{"formula": "4H-SiC(0001), with one H on each top Si atom", "case": "reaction Si-H* + aniline → Si-NHPh* + H2, 0.98 nm² cell, gas at 10 Pa", "xc": "transition-state theory on r²SCAN+rVV10", "remark": "not checked against measurements; on the hexagonally stacked one of this polytype's two terraces", "log10(A_des / s⁻¹) for the gaseous product at 250 °C": 11.8, "lg(k_des/s⁻¹) for gaseous product desorption, T = 250 °C": 12.3}
{"formula": "amorphous HfO2 surface with an OH density of 6.7 nm⁻²", "case": "reaction O-H* + SiH4 → O-SiH3* + H2, 1.19 nm² cell, gas at 10 Pa", "xc": "transition-state theory on r²SCAN+rVV10", "remark": "not checked against measurements; one patch of a glass that a learned potential made", "log10(A_des / s⁻¹) for the gaseous product at 250 °C": 12.7, "lg(k_des/s⁻¹) for gaseous product desorption, T = 250 °C": 12.7}
{"formula": "dimerized (100) face of Si0.5Ge0.5 (2×1 reconstruction, every dimer atom singly H-terminated)", "case": "reaction Ge-H* + Ge2H6 → Ge-GeH2(GeH3)* + H2, 1.22 nm² cell, gas at 10 Pa", "xc": "transition-state theory on r²SCAN+rVV10", "remark": "not checked against measurements; one random arrangement of the alloy", "log10(A_des / s⁻¹) for the gaseous product at 250 °C": 12.1, "lg(k_des/s⁻¹) for gaseous product desorption, T = 250 °C": 12.6}
{"formula": "amorphous SiO2 surface with an OH density of 4.1 nm⁻²", "case": "reaction O-H* + Si2H6 → O-SiH2(SiH3)* + H2, 1.45 nm² cell, gas at 10 Pa", "xc": "transition-state theory on r²SCAN+rVV10", "remark": "not checked against measurements; one patch of a glass that a learned potential made; the slab has a lower form", "log10(A_des / s⁻¹) for the gaseous product at 250 °C": 12.0, "lg(k_des/s⁻¹) for gaseous product desorption, T = 250 °C": 12.6}
{"formula": "amorphous Si3N4 with 4.3 NH2 and 4.3 NH per nm²", "case": "reaction N-H* + Si2H6 → N-SiH2(SiH3)* + H2, 1.16 nm² cell, gas at 10 Pa", "xc": "transition-state theory on r²SCAN+rVV10", "remark": "not checked against measurements; its edge-sharing tetrahedra may be unusually reactive; one patch of a glass that a learned potential made; the slab has a lower form", "log10(A_des / s⁻¹) for the gaseous product at 250 °C": 12.6, "lg(k_des/s⁻¹) for gaseous product desorption, T = 250 °C": 12.9}